DFT results

compound, space group, case, functional, result
Ni2In-type CaF2, P63/mmc, holes, HSE06 + SOC, peak τ-scaled power factor σS²/τ at 300 K 13 ×10¹⁰ W/(m K² s); peak τ-scaled power factor σS²/τ at 600 K 33 ×10¹⁰ W/(m K² s); peak τ-scaled power factor σS²/τ at 900 K 43 ×10¹⁰ W/(m K² s)
ordered AgAlTe0.5Se1.5, C2, hole-type charge carriers, HSE06 + SOC, peak thermoelectric power factor per relaxation time at 300 K for a thermopower magnitude of 100 μV/K or more 13 ×10¹⁰ W/(m K² s)
indium oxyhydroxide (InO(OH)), Pmn21, electron transport, HSE06 + SOC, peak τ-scaled power factor σS²/τ at 300 K 2.2 ×10¹⁰ W/(m K² s); peak τ-scaled power factor σS²/τ at 600 K 6.1 ×10¹⁰ W/(m K² s); peak τ-scaled power factor σS²/τ at 900 K 11 ×10¹⁰ W/(m K² s)
Ga4SnSb2Se, I-42m, holes, HSE06 + SOC, peak τ-scaled power factor σS²/τ at 300 K 6.4 ×10¹⁰ W/(m K² s); peak τ-scaled power factor σS²/τ at 600 K 24 ×10¹⁰ W/(m K² s); peak τ-scaled power factor σS²/τ at 900 K 46 ×10¹⁰ W/(m K² s)